Computed values

Pd<sub>3</sub>InSn<sub>2</sub> (P2<sub>1</sub>/m) / r²SCAN / DOS at the Fermi level: 0.28 per eV per atom
Mg14AlBi (Amm2, no. 38) / r²SCAN / DOS at the Fermi level: 0.34 per eV per atom
WFe<sub>2</sub>Ni<sub>2</sub> (C2/m) / r²SCAN / DOS at the Fermi level: 0.56 per eV per atom
MgNi<sub>9</sub>Ge<sub>2</sub> (P4/mmm) / r²SCAN / DOS at the Fermi level: 0.64 per eV per atom
Zr<sub>2</sub>Ni<sub>2</sub>SnSb (I-42d) / r²SCAN / DOS at the Fermi level: 0.40 per eV per atom
PtCuGa (P3m1) / r²SCAN / DOS at the Fermi level: 0.26 per eV per atom
Ba<sub>2</sub>MgAlTe<sub>5</sub> (Cmc2<sub>1</sub>) / r2SCAN+rVV10 / DOS at the Fermi level: 0.50 per eV per atom
Y<sub>2</sub>Si (Pnma) / r²SCAN / DOS at the Fermi level: 0.37 per eV per atom
LaRuRhSi<sub>2</sub> (I-4m2) / r²SCAN / DOS at the Fermi level: 0.47 per eV per atom
RuRhSi2 (Cm) / r²SCAN / DOS at the Fermi level: 0.29 per eV per atom
YSc<sub>2</sub>Zn<sub>6</sub> (P6/mmm) / r²SCAN / DOS at the Fermi level: 0.57 per eV per atom
Mg14CuAl (P-6m2) / r²SCAN / DOS at the Fermi level: 0.31 per eV per atom
KAg2SbBr8 (P-1) / r2SCAN+rVV10 / DOS at the Fermi level: 0.32 per eV per atom
AgZn<sub>2</sub> (Cm) / r²SCAN / DOS at the Fermi level: 0.23 per eV per atom
CaLaRhCu (Amm2) / r²SCAN / DOS at the Fermi level: 0.54 per eV per atom
TiV (P4/nmm) / r²SCAN / DOS at the Fermi level: 1.49 per eV per atom
Ru<sub>5</sub>AlSi<sub>4</sub> (P4/mmm) / r²SCAN / DOS at the Fermi level: 0.17 per eV per atom
NiRhAsO<sub>6</sub> (P-31c) / r2SCAN+U / DOS at the Fermi level: 0.13 per eV per atom
Mg<sub>14</sub>ZnSi (P-6m2) / r²SCAN / DOS at the Fermi level: 0.38 per eV per atom
Sc2SbTe (P4/mmm) / r2SCAN+rVV10 / DOS at the Fermi level: 0.47 per eV per atom
TiNb<sub>3</sub>Ga<sub>2</sub>N<sub>2</sub> (P3m1) / r²SCAN / DOS at the Fermi level: 0.34 per eV per atom
WNi<sub>5</sub>Ir<sub>6</sub> (Immm) / r²SCAN / DOS at the Fermi level: 0.86 per eV per atom
Mg<sub>3</sub>NbCo<sub>8</sub> (P3m1) / r²SCAN / DOS at the Fermi level: 0.88 per eV per atom
KCuCoSe<sub>3</sub> (P2<sub>1</sub>/m) / r²SCAN / DOS at the Fermi level: 0.50 per eV per atom